Simulation summary

[PW6B95-D3(BJ)//ωB97X-D3(BJ)] gas-phase reaction of copper N,N'-dimethylacetamidinate, Cu(Me-amd), with atomic hydrogen to form Cu(CH₃NC(CH₃)NCH₂) and H₂, Me-amd: N,N'-dimethylacetamidinate (remark: the same calculation in ωB97M-V missed its lab check on activation energies): activation enthalpy at 298 K relative to the separated reactants on the doublet surface = -82.0 kJ mol⁻¹